First-principles data

r²SCAN gives ruthenium monosilicide (Pm3̄m) (under uniaxial compression along [110], all other stress components relaxed) a Young's modulus E in the linear elastic regime of 241 GPa. r²SCAN predicts that BN (P63mc) (wurtzite structure, in tension along [2-1-10], other stresses relaxed) has a Young's modulus E in the linear elastic regime of 953 GPa. r²SCAN+rVV10 gives tungsten disulphide (P6₃/mmc) (2H, uniaxial tensile stress along [21̄1̄0]) a Young's modulus E in the linear elastic regime of 242 GPa. r²SCAN predicts that vanadium trialuminide (I4/mmm) (D0₂₂, uniaxial tension along [100], other stresses relaxed) has a Young's modulus E in the linear elastic regime of 203 GPa.